Crystal & Space group & System & Theory & Remark & Result \\
\hline
gas-phase dissociation AlBr3(NCMe) → AlBr2(NCMe) + Br & - & NCMe: acetonitrile & PBE0-D3(BJ)//ωB97X-D3(BJ) & not checked against measurements & bond dissociation energy at 0 K 4.42 eV \\
uncovered (111) face of iridium & - & Hf atom (bonded to 3 N and 5 C) of intact adsorbed HfCp(NMe2)3, adsorbed at an areal density of 0.98/nm² & RPBE ΔSCF on r²SCAN+rVV10 geometries & not checked against measurements; less sure for a transition metal in a compound & core-level Hf 4f7/2 binding-energy shift (relative to Hf bonded to 3 N and 5 C in gaseous HfCp(NMe2)3, after adding the adsorbate-free surface's work function) 0.95 eV \\
m-HfO$_2$ & - & H–F complex (H$_{\mathrm{i}}$–F$_{\mathrm{O}}$), charge -1, spin 1/2, on the O site with 3 Hf at a mean 2.08 Å, about C1 symmetry, nucleus: Hf with 7 O at 2.05 to 2.22 Å, 4.08 Å from the atom with the most spin & DD-PBE0 on HSE06 geometries & hardly checked against measurements for such a metal; this charge is never the stable one; the orbital term is left out, and may be large; the isotropic part lacks core polarization & isotropic ¹⁷⁷Hf hyperfine coupling a 20.9 MHz; axial ¹⁷⁷Hf hyperfine coupling b (A∥ = a + 2b) -0.85 MHz \\
cristobalite-like GeSe$_2$ & I$\bar{4}$2d, no. 122 & substitutional In on the Ge site (InGe) & DD-RSH-CAM & - & distance from the In atom to its nearest neighbour, Se (charge +1) 2.52 Å; displacement of the In atom from the lattice site (charge +1) 0.19 Å; distance from the In atom to its nearest neighbour, Se (charge 0) 2.55 Å; displacement of the In atom from the lattice site (charge 0) 0.07 Å; distance from the In atom to its nearest neighbour, Se (charge -1) 2.57 Å; displacement of the In atom from the lattice site (charge -1) 0.02 Å \\
Ge & Fd$\bar{3}$m, no. 227 & under (110)[001] shear, all other stress components relaxed & DFT-r2SCAN & - & lowest phonon frequency (over a small supercell's wavevectors without the translations, negative if imaginary, at 24.5% shear strain) 1.88 THz \\
AlMe2Cl adsorbed on amorphous SiO2 with 4.1 OH per nm² & - & coverage 0.69 per nm², intact & r²SCAN+rVV10 & one small patch, and a learned potential made the glass; the surface is metastable, as it has a lower form & deformation energy of the surface 0.25 eV; deformation energy of the adsorbate 0.36 eV; interaction energy of the deformed adsorbate and surface -2.18 eV; nonlocal dispersion term of the adsorption energy -0.23 eV \\
NH$_2$/NH-terminated amorphous Si$_3$N$_4$ (4.3 NH$_2$/nm², 4.3 NH/nm²) & - & reaction N-H* + WOCl4 → N-WOCl3* + HCl, at a gas pressure of 10 Pa, in a 1.16 nm² simulation cell & transition-state theory on r²SCAN+rVV10 & this method missed its lab check on sticking probabilities; its edge-sharing tetrahedra may be unusually reactive; one patch of a glass that a learned potential made; the saddle may be that of another motion; the slab has a lower form & log10 of the reverse rate constant in s⁻¹ (250 °C) 12.3; log10 of the reaction probability per collision (250 °C) 0.0 \\
*CH$_3$OH → *CH$_3$O + *H on theta-CuAl$_2$(001) (Al-terminated) & - & - & rev-vdW-DF2 & this method missed its lab check & activation barrier from the adsorbed reactant 0.31 eV; energy of the transition state relative to the gas-phase reactant -0.49 eV \\
clean (111) facet of Cu & - & reaction Hf(NMe2)4 → C8H23HfN4* + H* (by C-H scission; Hf(NMe2)4 = tetrakis(dimethylamido)hafnium) at a full inhibitor layer of iodoethane (bound by EtI → C2H5* + I*; 2.7 per nm²), 1.48 nm² periodic slab model & optB88-vdW//r²SCAN+rVV10 & not checked against measurements; a product has no bond to the surface, and might desorb; the inhibitors move aside, over an unknown barrier & reaction energy (from the separated reactants to the adsorbed products) -0.10 eV \\
OH⁻ attack on cluster-modeled low-k organosilicate (Si(OSiH$_3$)$_3$-CH$_3$) in water with Si-C bond rupture & - & 3 added explicit waters, c(etchant) = 1 mol/L, along the associative path & ωB97M-V/C-PCM//B3LYP-D4 & this method missed its lab check & Gibbs energy of the reactant complex relative to the separated reactants (25 °C) 46.2 kJ/mol; Gibbs energy of the first transition state relative to the separated reactants (Si-O forms, 25 °C) 59.1 kJ/mol; Gibbs energy of the intermediate relative to the separated reactants (adduct, 25 °C) 17.8 kJ/mol; Gibbs energy of the second transition state relative to the separated reactants (Si-C breaks and H transfer, 25 °C) 132.0 kJ/mol; Gibbs energy of the product complex relative to the separated reactants (25 °C) -103.9 kJ/mol \\
a shorted capacitor of polar (Pca21) Hf0.5Zr0.5O2 (001) between Ti-ended TiN(111) electrodes & - & 8 cation planes thick, ordered alloy, rock-salt TiN strained to fit the film, abrupt single-domain model, polarization counted from cubic fluorite, polarized from bottom to top, with one O vacancy between cation planes 1 and 2 from the bottom, on a site that is fourfold in the bulk, one per 79 Å², neutral cell & LDA on r²SCAN+rVV10 geometries & not checked against measurements; the film became distorted at an interface & vacancy formation energy (relative to O2 at 0 K, uncorrected) 6.37 eV \\
decomposition of adsorbed CH$_3$N(CH)NH$_2$ to adsorbed CH$_3$NCH and adsorbed NH$_2$ on the Ru(0001) surface & - & - & rev-vdW-DF2 & this method missed its lab check & activation barrier from the adsorbed reactant 0.22 eV \\
hydroxylated α-Al2O3(0001), with 15.3 bridging OH per nm² & - & C atom (in C10H14IrO4; bonded to O and 2 C; C-O 1.25 Å, C-C 1.42 to 1.51 Å; one of 2 alike) of the adsorbed product of the step O-H* + Ir(acac)3 → O-Ir(acac)2* + Hacac, coverage 0.73 per nm² & r²SCAN ΔSCF on r²SCAN+rVV10 geometries & its lab check passed, but had no case like this; the product may have lower forms & core-level C 1s binding energy (from the vacuum level of the adsorbate-free surface, calibrated to one measured line) 290.48 eV \\
amorphous In-Ga-Zn oxide (In:Ga:Zn = 2:1:3) & - & O atom (bonded to 3 In and 1 Zn at 2.09 to 2.39 Å), defect-free, quenched sample 2 & r²SCAN with semicore states & such values missed their lab check; a learned potential made the glass & quadrupole coupling C_Q of ¹⁷O -3.46 MHz \\
amorphous In-Ga-Zn-O (In:Ga:Zn = 1:1:2) & - & Zn atom (neighbours O at 1.88, 1.91 and 1.94 Å; H at 1.73 Å; nearest metal Ga at 2.85 Å; 1.73 Å from the defect) at interstitial H (charge 0; as H on metal; nearest metals Zn at 1.7 Å, Zn at 2.0 Å, Ga at 2.6 Å, Ga at 3.3 Å and In at 3.3 Å) & HSE06 on r²SCAN geometries & a learned potential made the glass; the structure isn't a minimum in HSE06; the isotropic part lacks core polarization; this form is never the stable one in HSE06 & isotropic ⁶⁷Zn hyperfine coupling -54.3 MHz; principal ⁶⁷Zn hyperfine value (smallest in size) -37.7 MHz; principal ⁶⁷Zn hyperfine value (middle in size) -57.7 MHz; principal ⁶⁷Zn hyperfine value (largest in size) -67.6 MHz \\
subsurface interstitial H under the Si-terminated NiSi2(111) surface & - & 2.0 H atoms/nm², most stable site up to 2.58 Å deep & rev-vdW-DF2 & - & vibrational frequency of H in the fixed host (lowest of three modes) 905 cm⁻¹; vibrational frequency of H in the fixed host (middle of three modes) 907 cm⁻¹; vibrational frequency of H in the fixed host (highest of three modes) 1517 cm⁻¹ \\
diamond cubic Si & Fd-3m & interstitial C, charge -1, Cs symmetry, local vibrational mode: the highest of 2 & DFT-r2SCAN & - & share of the mode's kinetic energy (on the defect's C) 0.82; share of the mode's kinetic energy (on a Si 1.80 Å from the defect's C, the higher in share of 2 such) 0.08; share of the mode's kinetic energy (on a Si 1.80 Å from the defect's C, the lower in share of 2 such) 0.05; share of the mode's kinetic energy (on a Si 1.76 Å from the defect's C) 0.04; angle of the motion from a ⟨111⟩ direction (for the defect's C) 14 degrees \\
isolated neutral B–Lu diatomic system & - & lowest-energy state found, μ > 0 for Lu(δ+) polarity & scalar-relativistic r²SCAN & - & dipole moment (1 Å apart) 4.40 D; dipole moment (1.1 Å apart) 4.90 D; dipole moment (1.2 Å apart) 5.24 D; dipole moment (1.3 Å apart) 5.47 D; dipole moment (1.4 Å apart) 5.71 D; dipole moment (1.5 Å apart) 6.01 D \\
amorphous In-Ga-Zn-O (In:Ga:Zn = 3:1:1) & - & O atom (bonded to 2 In and 1 Ga; 3.08 Å from the defect) at an O vacancy holding one H (charge +1; as H on metal; the missing O was bonded to 2 In and 1 Ga; nearest metals Ga at 1.6 Å, In at 2.2 Å, In at 2.6 Å, In at 3.2 Å and In at 3.6 Å) & DFT-r2SCAN & not checked against measurements; a learned potential made the glass; without the cell's charged background, about 0.2 eV higher per unit of positive charge; with the core hole its sign may differ & initial-state O 1s binding-energy shift (relative to its element's mean in the defect-free film) -0.02 eV; initial-state O 1s binding-energy shift (relative to the same atom without the defect) 0.03 eV \\
wurtzite GaN with Zn on 16.7% of the cation sites and Si on 16.7% of the cation sites & - & (0001) film at +2% biaxial strain, one quasi-random Ga32Zn8Si8N48 cell & r²SCAN+rVV10 & - & effective coordination number of Ga 3.9; mean bond length of Ga 1.953 Å; effective coordination number of Zn 3.8; mean bond length of Zn 2.029 Å; effective coordination number of Si 3.9; mean bond length of Si 1.785 Å \\
gaseous Hf(NEtMe)3 & - & name: tris(ethylmethylamido)hafnium & B2GP-PLYP-D3(BJ)//ωB97X-D3(BJ) & not checked against measurements; more diffuse functions might bind the anion more & adiabatic electron affinity 0.14 eV; anion vertical detachment energy 0.24 eV \\
GaAs & - & substitutional Bi on the Ga site (BiGa) & DFT-r2SCAN & - & unpaired electrons (charge +2) 0.0; unpaired electrons (charge +1) 1; unpaired electrons (charge 0) 0.0; local moment on the Bi atom (charge +1, in its PAW sphere) 0.01 μB \\
InP(100)-(2×2), ending in P dimers with one H each & - & band of the bend of PH bonded to two In and P (the higher in wavenumber of 2 such; 4 modes per cell), 1.4 nm² cell & r²SCAN+rVV10 & not checked against measurements & infrared intensity (per cell, field normal to the surface) 0.5 km/mol \\
RhZn & Pm-3m & r2SCAN structure & LAK & - & product ρλ of resistivity and mean free path (constant mean free path) 7.35 ×10⁻¹⁶ Ω m² \\